Calculated properties

Li4Mg3ZnAs4 in P-43m by PBEsol+D3(BJ) (remark: doubtful: it includes the strain energy of another functional's geometry) => energy of mixing ΔE_mix (reference states: LiMgAs and LiZnAs, both in space group F-43m) 13.35 meV/atom